Simulation summary

| crystal | case | theory | remark | surface reaction energy ΔE, each adsorbate in its own cell [eV] |
|---|---|---|---|---|
| reaction Ni(iPr-amd)* → Ni(CH3CH(CH3)NC(CH2)NCH(CH3)CH3)* + H* on Ni/Si-terminated NiSi(111) | iPr-amd: N,N'-diisopropylacetamidinate | r2SCAN+rVV10//rev-vdW-DF2 | this method puts whole depositions too far uphill | -0.01 |